Computed values

r2SCAN meta-GGA gives a Sr₂PdGa₃(11-20) slab [P-6m2] (t_film = 6.5 Å) (remark: doubtful) a density of states within about 0.2 eV of the Fermi level of 0.701 states/eV per atom. optPBE-vdW gives a SrCa₃Zn₂(110) slab [P4mm] (t_film = 5.3 Å) (remark: doubtful) a density of states within about 0.2 eV of the Fermi level of 1.167 states/eV per atom.